DFT results

Q: What does r2SCAN+rVV10 give for a surface Ti atom (bonded to 5 O, and to N of the adsorbate; 0.4 Å below the adsorbate-free surface's top heavy atom) beside the adsorbed product of the step SiH3* → SiH2* + H* (earlier: SiH3(NiPr2) dissociates at its bond to NiPr2) on bare anatase TiO2(101) (coverage 0.86 per nm²) (remark: the product may have lower forms)?
A: The shortest bond length Ti-O is 1.95 Å, the longest bond length Ti-O is 2.18 Å and the bond length Ti-N (to the adsorbate) is 1.88 Å.

Q: What does r2SCAN+rVV10 give for a Ti atom (in C9H21O3Ti; bonded to 3 O, and to N of the surface) of the adsorbed product of the step Ti(OiPr)4 → Ti(OiPr)3* + OiPr* on clean (100) surface of TiN (coverage 0.86 × 10¹⁴ cm⁻²) (remark: not fully relaxed in its magnetic state; the product may have lower forms)?
A: The shortest bond length Ti-O is 1.90 Å, the longest bond length Ti-O is 1.96 Å, the bond length Ti-N (to the surface) is 1.95 Å and the height above the adsorbate-free surface's top heavy atom is 1.9 Å.

Task: estimate the r2SCAN+rVV10 result for a Ti atom (bonded to 4 O, and to O of the surface) of intact adsorbed Ti(OMe)4 on hydroxylated monoclinic HfO2 (-111) facet with 2.3 terminal OH and 2.3 μ-OH groups per nm² (coverage 0.76 × 10¹⁴ cm⁻²) (remark: a bond of the surface opens).
Answer: shortest bond length Ti-O 1.79 Å, longest bond length Ti-O 1.91 Å, bond length Ti-O (to the surface) 1.93 Å and height above the adsorbate-free surface's top heavy atom 0.7 Å